Simulation summary

r2SCAN meta-GGA predicts that near-interface oxygen vacancy in a-HfO<sub>2</sub>/a-InGaZn<sub>4</sub>O<sub>7</sub> (0.6 Å into the a-InGaZn<sub>4</sub>O<sub>7</sub> from interface 1) (remark: one site in one model; one charge is only metastable; the glass itself may hold the carrier; the defect moves or rebonds away from this site; a lower state of another sort isn't counted; a lower structure may be missing; the same calculation in HSE06 missed its lab check) has a thermodynamic charge-state transition energy (+2/0) measured from the valence band top of amorphous InGaZn<sub>4</sub>O<sub>7</sub> of 2.16 eV. HISS predicts that interstitial oxygen near the interface between amorphous Al<sub>2</sub>O<sub>3</sub> and the underlying amorphous InGaZn<sub>4</sub>O<sub>7</sub> (host a-Al<sub>2</sub>O<sub>3</sub>, depth from interface 1: 5.1 Å, bonded neighbors: 3 Al at q = 0, 3 Al at q = -2) (remark: one site in one model; the defect moves or rebonds away from this site; the same calculation in HSE06 missed its lab check) has a thermodynamic charge-state transition energy (0/-1) measured from the valence band top of amorphous InGaZn<sub>4</sub>O<sub>7</sub> of 2.50 eV.